Calculations on the Lu-Ni compound LuNi$_{2}$ (Fd$\bar{3}$m, cubic) (on the lattice of ScNi2) with HSE06 hybrid DFT yield a frequency of the lowest Γ-point optical mode (negative values denote imaginary frequencies) of 126.5 1/cm. With HSE06 hybrid DFT, we obtain for titanium copper phosphide (Ti$_{6}$CuP$_{2}$) (P$\bar{6}$2m, hexagonal) a frequency of the lowest Γ-point optical mode (negative values denote imaginary frequencies) of 160.8 1/cm. Calculations on the Co-Zn-Cd-Sn compound Co$_{2}$Zn$_{2}$CdSn (Amm2, orthorhombic) with MACE-MPA-0 (machine-learned potential) yield a frequency of the lowest Γ-point optical mode (negative values denote imaginary frequencies) of 56.53 1/cm. Calculations on Al$_{7}$PSb$_{6}$ (I$\bar{4}$m2, tetragonal) with DFT (PBEsol) yield a frequency of the lowest Γ-point optical mode (negative values denote imaginary frequencies) of 41.58 1/cm. Calculations on cadmium beryllium sulfide (Cd$_{4}$BeS$_{5}$) (I$\bar{4}$m2, tetragonal) with PET-MAD-S 1.6+D3(BJ) (machine-learned potential) yield a frequency of the lowest Γ-point optical mode (negative values denote imaginary frequencies) of 35.86 1/cm. Calculations on NbZr2Ru4Ge2Si2 (Immm) with PET-OMAD-S (machine-learned potential) yield a frequency of the lowest Γ-point optical mode (negative values denote imaginary frequencies) of 101.1 1/cm. With SevenNet-l3i5 (machine-learned potential), we obtain for AlVO4 (Cmcm) a frequency of the lowest Γ-point optical mode (negative values denote imaginary frequencies) of 169.3 1/cm. With PET-OMat-S (machine-learned potential), we obtain for Pt5Sn2 (P4/mmm) a frequency of the lowest Γ-point optical mode (negative values denote imaginary frequencies) of 61.51 1/cm. Calculations on calcium cobalt oxide (CaCo$_{2}$O$_{3}$) (Cmmm, orthorhombic) with DFT (PBEsol) yield a frequency of the lowest Γ-point optical mode (negative values denote imaginary frequencies) of 52.50 1/cm. Calculations on MgCd2SeTe2 (Immm) with SevenNet-0 (machine-learned potential) yield a frequency of the lowest Γ-point optical mode (negative values denote imaginary frequencies) of -33.32 1/cm. Calculations on HfSeCl$_{2}$ (R3m, rhombohedral) with DFT (PBEsol) yield a frequency of the lowest Γ-point optical mode (negative values denote imaginary frequencies) of 107.8 1/cm, an average high-frequency dielectric constant of 11.54 and a mean long-wavelength refractive index of 3.397. Calculations on the Hf-Co-Cu compound HfCoCu$_{4}$ (F$\bar{4}$3m, cubic) with MACE-MPA-0 (machine-learned potential) yield a frequency of the lowest Γ-point optical mode (negative values denote imaginary frequencies) of 76.00 1/cm. With DFT (PBEsol), we obtain for the Ti-Ni-Zn compound Ti$_{8}$NiZn$_{3}$ (P4/mmm, tetragonal) a frequency of the lowest Γ-point optical mode (negative values denote imaginary frequencies) of 62.42 1/cm. With DFT (PBEsol), we obtain for vanadium nickel sulfide (VNi$_{4}$S$_{4}$) (I$\bar{4}$2m, tetragonal) a frequency of the lowest Γ-point optical mode (negative values denote imaginary frequencies) of 55.30 1/cm. Calculations on the Co-Ni-Ag compound CoNi$_{12}$Ag$_{3}$ (P4/mmm, tetragonal) with DFT (PBEsol) yield a frequency of the lowest Γ-point optical mode (negative values denote imaginary frequencies) of 73.76 1/cm. With MACE-MPA-0 (machine-learned potential), we obtain for platinum silicide (Pt$_{4}$Si$_{5}$) (I4/mmm, tetragonal) (remark: doubtful: it relaxed to a cell whose proportions differ from the given one's by over 8%) a frequency of the lowest Γ-point optical mode (negative values denote imaginary frequencies) of -189.1 1/cm. With PET-OMAD-S (machine-learned potential), we obtain for the La-Ag-Al compound La$_{5}$Ag$_{4}$Al (P4/mmm, tetragonal) a frequency of the lowest Γ-point optical mode (negative values denote imaginary frequencies) of 29.26 1/cm. With DFT (PBEsol), we obtain for barium copper zinc germanide (BaCuZnGe$_{2}$) (I$\bar{4}$m2, tetragonal) a frequency of the lowest Γ-point optical mode (negative values denote imaginary frequencies) of 43.80 1/cm. Calculations on BaIrGa6 (P4/mmm) with SevenNet-0 (machine-learned potential) yield a frequency of the lowest Γ-point optical mode (negative values denote imaginary frequencies) of 49.07 1/cm. Calculations on cadmium lead telluride (CdPb$_{4}$Te$_{5}$) (I4/mmm, tetragonal) with MACE-MPA-0 (machine-learned potential) yield a frequency of the lowest Γ-point optical mode (negative values denote imaginary frequencies) of -51.25 1/cm. Calculations on the Sr-Ni-Pb compound SrNi$_{2}$Pb$_{2}$ (I4/mmm, tetragonal) with DFT (PBEsol) yield a frequency of the lowest Γ-point optical mode (negative values denote imaginary frequencies) of -48.89 1/cm. Calculations on lanthanum disilicide (I4$_{1}$/amd, tetragonal) (on the lattice of CmSi2) with r2SCAN meta-GGA yield a frequency of the lowest Γ-point optical mode (negative values denote imaginary frequencies) of 130.2 1/cm. With SevenNet-l3i5 (machine-learned potential), we obtain for NaScAg2Cl6 (R3) a frequency of the lowest Γ-point optical mode (negative values denote imaginary frequencies) of 28.25 1/cm. Calculations on yttrium zirconium oxide (Y$_{2}$ZrO$_{2}$) (I4/mmm, tetragonal) with r2SCAN meta-GGA yield a frequency of the lowest Γ-point optical mode (negative values denote imaginary frequencies) of 71.60 1/cm. Calculations on the Ti-Mo-Cu compound Ti$_{5}$Mo$_{6}$Cu (Immm, orthorhombic) with DFT (PBEsol) yield a frequency of the lowest Γ-point optical mode (negative values denote imaginary frequencies) of 81.54 1/cm. With HSE06 hybrid DFT, we obtain for barium gallium oxide (Ba$_{2}$GaO$_{4}$) (I4/mmm, tetragonal) a frequency of the lowest Γ-point optical mode (negative values denote imaginary frequencies) of 51.45 1/cm. With MACE-MPA-0 (machine-learned potential), we obtain for the Mn-Pd-Ga compound MnPd$_{2}$Ga (I4/mmm, tetragonal) a frequency of the lowest Γ-point optical mode (negative values denote imaginary frequencies) of 102.2 1/cm. Calculations on the Ni-Cu-In compound Ni$_{2}$CuIn (Fm$\bar{3}$m, cubic) with PET-OMat-S (machine-learned potential) yield a frequency of the lowest Γ-point optical mode (negative values denote imaginary frequencies) of 152.7 1/cm. Calculations on gold tin antimonide (Au$_{2}$SnSb) (P4/mmm, tetragonal) with DFT (PBEsol) yield a frequency of the lowest Γ-point optical mode (negative values denote imaginary frequencies) of 31.97 1/cm. Calculations on the Y-Zr-Co compound YZrCo$_{2}$ (P4/mmm, tetragonal) with MACE-MPA-0 (machine-learned potential) yield a frequency of the lowest Γ-point optical mode (negative values denote imaginary frequencies) of 79.45 1/cm. Calculations on Sr4Bi2Se (I4/mmm) with MACE-MPA-0 (machine-learned potential) yield a frequency of the lowest Γ-point optical mode (negative values denote imaginary frequencies) of 12.70 1/cm. Calculations on yttrium niobium oxide (Y$_{3}$NbO$_{7}$) (Pnma, orthorhombic) with MACE-MPA-0+D3(BJ) (machine-learned potential) yield a frequency of the lowest Γ-point optical mode (negative values denote imaginary frequencies) of 31.83 1/cm.